Computed values

- Tl2LiAgThO4 (Cm, No. 8): HSE06 (remark: without LO-TO splitting) top zone-centre optical mode 682 cm⁻¹
- VPtGe (P21/m, No. 11), under biaxial strain of +4.5% in the (100) plane: r²SCAN (remark: without LO-TO splitting) top zone-centre optical mode 280 cm⁻¹
- L11 PtAg (R-3m): EAM (force field) (remark: without LO-TO splitting) top zone-centre optical mode 186 cm⁻¹
- Ta2CoAl3 (R-3m, No. 166), +1% [11-20] uniaxial strain, lateral dimensions fixed: SevenNet-l3i5 (machine-learned potential) (remark: without LO-TO splitting) top zone-centre optical mode 582 cm⁻¹
- 4H-Ge (P63/mmc), -2.4% uniaxial strain along [11-20]: GFN1-xTB (tight binding) (remark: without LO-TO splitting) top zone-centre optical mode 239 cm⁻¹ [experiment: unstrained Ge (diamond, Fd-3m): highest zone-centre phonon 300.7 cm⁻¹ (single crystal, 298 K, Raman scattering)]
- ordered Mg0.5Cd0.25Zn0.25Te (P3m1, No. 156): r²SCAN (remark: without LO-TO splitting) top zone-centre optical mode 280 cm⁻¹
- ordered Ga0.4Al0.6As (R3m, No. 160), at p = 4 GPa: r²SCAN (remark: without LO-TO splitting) top zone-centre optical mode 406 cm⁻¹
- AgZn2InSe4 (I-42m, No. 121): PET-MAD-S 1.6 (machine-learned potential) (remark: without LO-TO splitting) top zone-centre optical mode 215 cm⁻¹
- Hf2Se3Te (Cm), at 2 GPa: r2SCAN+D3(BJ) (remark: without LO-TO splitting) top zone-centre optical mode 219 cm⁻¹
- chalcopyrite CuBS2, under biaxial strain of +0.75% in the (100) plane: GGA-PBEsol (remark: without LO-TO splitting) top zone-centre optical mode 652 cm⁻¹
- ScZrRuCo (P4mm), +1.2% biaxial strain in the (100) plane: r²SCAN (remark: without LO-TO splitting) top zone-centre optical mode 298 cm⁻¹
- Mg4SnSiO8 (F-43m): rigid-ion Morse (force field) (remark: without LO-TO splitting) top zone-centre optical mode 894 cm⁻¹
- CoSc2 (I4/mcm, No. 140): r²SCAN (remark: without LO-TO splitting) top zone-centre optical mode 254 cm⁻¹
- ZrAgAl2 (P4/mmm, No. 123): LDA (remark: without LO-TO splitting) top zone-centre optical mode 320 cm⁻¹
- Ta2W2Ag (I4/mmm): HSE06 (remark: without LO-TO splitting) top zone-centre optical mode 193 cm⁻¹
- BaMgS2O8 (R-3, No. 148), under biaxial strain of +1.2% in the (10-10) plane: r²SCAN (remark: without LO-TO splitting) top zone-centre optical mode 1162 cm⁻¹